{"compound": "AlFeMnTi", "space_group": "F-43m", "method": "DFT (r2SCAN)", "net moment [μB per atom]": 1.02}
{"compound": "Mn9Te8", "space_group": "P1", "method": "r2SCAN+rVV10", "net moment [μB per atom]": 0.00}
{"compound": "AgBaF7Zn", "space_group": "P2_1/c", "method": "DFT (r2SCAN)", "net moment [μB per atom]": 0.00}
{"compound": "Br4Cl3Mn2Rb3", "space_group": "Immm", "method": "r2SCAN+U+rVV10", "net moment [μB per atom]": 0.00}
{"compound": "ClCs2I5U", "space_group": "I4mm", "method": "r2SCAN+U", "net moment [μB per atom]": 0.00}
{"compound": "BaSr2F8", "space_group": "Immm", "method": "DFT (r2SCAN)", "net moment [μB per atom]": 0.18}
{"compound": "F8Sr2U", "space_group": "C2/m", "method": "r2SCAN+U", "net moment [μB per atom]": 0.00}
{"compound": "AgCa2F8Hg", "space_group": "P-1", "method": "DFT (r2SCAN)", "net moment [μB per atom]": 0.00}
{"compound": "Ag3FeBr6", "space_group": "P21", "method": "r2SCAN+U+rVV10", "net moment [μB per atom]": 0.00}
{"compound": "HgI2Pu", "space_group": "R3m", "method": "r2SCAN+rVV10", "net moment [μB per atom]": 1.50}
{"compound": "BrClCr2S2", "space_group": "Pmm2", "method": "r2SCAN+rVV10", "net moment [μB per atom]": 1.00}
{"compound": "EuN7Si4Y", "space_group": "P6_3mc", "method": "DFT (r2SCAN)", "net moment [μB per atom]": 0.54}
{"compound": "Ga2Mn2Se5", "space_group": "P-3m1", "method": "r2SCAN+rVV10", "net moment [μB per atom]": 0.00}
{"compound": "CFe3Mo3", "space_group": "Fd-3m", "method": "DFT (r2SCAN)", "net moment [μB per atom]": 1.08}
{"compound": "NaLiPuCl5", "space_group": "C2/c", "method": "r2SCAN+U", "net moment [μB per atom]": 0.62}
{"compound": "AtCl2Gd", "space_group": "C2/m", "method": "r2SCAN+rVV10", "net moment [μB per atom]": 0.00}
{"compound": "Ag2CuS4Si", "space_group": "I-4", "method": "DFT (r2SCAN)", "net moment [μB per atom]": 0.12}
{"compound": "BiP5Y7", "space_group": "Cmcm", "method": "r2SCAN+rVV10", "net moment [μB per atom]": 0.00}
{"compound": "V2Rh3Pt3", "space_group": "Pm", "method": "DFT (r2SCAN)", "net moment [μB per atom]": 0.01}
{"compound": "AgO3Se", "space_group": "C2/m", "method": "r2SCAN+rVV10", "net moment [μB per atom]": 0.00}
{"compound": "Co3CuNi12", "space_group": "P4/mmm", "method": "DFT (r2SCAN)", "net moment [μB per atom]": 0.89}
{"compound": "F6Fr2Yb", "space_group": "P-62m", "method": "DFT (r2SCAN)", "net moment [μB per atom]": 0.00}
{"compound": "FeInO6Pt", "space_group": "P4_2nm", "method": "r2SCAN+U", "net moment [μB per atom]": 0.00}
{"compound": "La2OScSn", "space_group": "P4/mmm", "method": "DFT (r2SCAN)", "net moment [μB per atom]": 0.00}
{"compound": "LaRuPF", "space_group": "P4/nmm", "method": "DFT (r2SCAN)", "net moment [μB per atom]": 0.07}
{"compound": "YUO4", "space_group": "R-3m", "method": "r2SCAN+U", "net moment [μB per atom]": 0.00}
{"compound": "Ni15GaSi4", "space_group": "P4/mmm", "method": "DFT (r2SCAN)", "net moment [μB per atom]": 0.09}
{"compound": "Cl6PuRbSn", "space_group": "P312", "method": "r2SCAN+U", "net moment [μB per atom]": 0.56}
{"compound": "RbCl8", "space_group": "C2/m", "method": "r2SCAN+rVV10", "net moment [μB per atom]": 0.00}
{"compound": "NiSbV6", "space_group": "Pm-3", "method": "DFT (r2SCAN)", "net moment [μB per atom]": 0.48}
{"compound": "FeMnNbTi", "space_group": "P4mm", "method": "DFT (r2SCAN)", "net moment [μB per atom]": 0.00}
{"compound": "Ba2CaCu2O6Zn", "space_group": "P4/mmm", "method": "DFT (r2SCAN)", "net moment [μB per atom]": 0.00}